First-principles data

Formula & System & Functional & Remark & In 3d XPS BE shift variability between sites where the probed atom is In (1 SD, n = 11) [eV] \\
\hline
In-Ga-Zn oxide (amorphous, 10:1:1 metal atomic ratio) & metal with a share of the trapped electrons at an O vacancy holding one H (charge -1; with two electrons trapped on metals) & LAK ΔSCF on r2SCAN geometries & not checked against measurements; a learned potential made the glass; most sites may ionize in a larger cell; some sites include a lasting rearrangement of the glass; most sites are probably less stable than at charge +1 & 0.30 \\